Computed values

Within DD-r²SCAN, interstitial Fe in monoclinic HfO$_2$ (space group P2$_1$/c, No. 14) (most stable geometry for each charge state) (remark: the supercell may bias an open shell's anisotropy; not checked against measurements) is found to have a biaxial strain coefficient of the formation energy ((001) plane, tensile strain positive) in charge state +1, Fermi energy at the valence-band maximum of -103 meV/% and a first derivative of the defect formation energy with respect to tensile strain, [100] uniaxial stress, q = +1, Fermi level pinned at the top of the valence band of -30 meV/%.

Within rev-vdW-DF2, HCOO(ads) on Rh(211) at a preadsorbed hfac coverage of 1.7 nm⁻² (1.78 nm² cell, hfac: hexafluoroacetylacetonate) (remark: this method missed its lab check on clean surfaces; the layer has a lower arrangement that the search missed; the search may have missed a lower arrangement of the layer; the clean surface's cell may differ in width) is found to have a change in adsorption energy relative to the clean surface (positive = weaker binding) of -0.03 eV.